First-principles data

Crystal	Case	Method	Remark	In 3d core-level binding energy shift relative to the In average in the defect-free film [eV]
amorphous In-Ga-Zn-O (In:Ga:Zn = 3:2:1)	In atom (with a share of the trapped electrons; neighbours O at 2.13, 2.23, 2.26 and 2.34 Å; nearest metal In at 2.85 Å; 2.78 Å from the defect) at interstitial H (charge -1; as a hydroxyl; nearest metals Zn at 2.6 Å, Ga at 2.6 Å, In at 2.8 Å, Ga at 2.9 Å and Zn at 3.3 Å)	HSE06 ΔSCF on r2SCAN geometries	not checked against measurements; a learned potential made the glass; metals trap two of the electrons, and in HSE06 such forms are almost never as stable as charge +1; includes a lasting rearrangement of the glass; without the cell's charged background, about 0.2 eV higher per unit of positive charge	-0.47